crystal  symmetry  case  functional  elastic shear modulus [GPa]  Young modulus [GPa]  observed
KNaCu2O4  Cmcm  -  r²SCAN+rVV10  30  78  -
Ag5InTm2  I41/amd  nonmagnetic calculation  PBE  19  53  -
KNaMoO4  P1  -  r2SCAN  15  39  -
Cr3SnV4  Im-3m  -  PBE  90  235  -
chalcopyrite As2CdSn  -  -  r²SCAN+rVV10  25  66  Young's modulus 75 GPa
alpha-Sr3(PO4)2  R-3m  -  r2SCAN  49  126  -
Al2LiO6Sb  R3  -  r2SCAN  102  257  -
TlLuZr3S8  Cm  -  r²SCAN+rVV10  24  62  -
GdRbS2  R-3m  -  r2SCAN  28  69  -
BaIr3Sn4  P4/mmm  -  r2SCAN  36  97  -
BMo3Ni3P2  P-62m  -  r2SCAN  103  275  -
La2In3  P4/mbm  -  r2SCAN  27  68  -
ClFLi2  P4/mmm  -  r2SCAN  30  75  -
Al4Os3Ru2Ti  R-3m  -  r2SCAN  120  308  -
AlGeLa  I41md  -  r2SCAN  53  130  -
B2Ni3Sc  P6222  -  r2SCAN  92  242  -
SrBi2O4  I4/mmm  -  r²SCAN+rVV10  27  70  -
As2Os2Sr  I4/mmm  nonmagnetic calculation  r2SCAN  34  92  -
half-Heusler LaPtBi  F-43m  -  r²SCAN+rVV10  37  97  -
Mn2(SO4)3  P21/c  -  r²SCAN+U  33.9  85  -
Cu4Se4Ti  I-42m  -  r²SCAN+rVV10  32.6  85.3  -
L10 PtV  -  -  PBE  142.3  357  -
Nb2B3  Cmcm  -  PBE  211  506  -
GeNiSr  P63/mmc  -  r2SCAN  22  60  -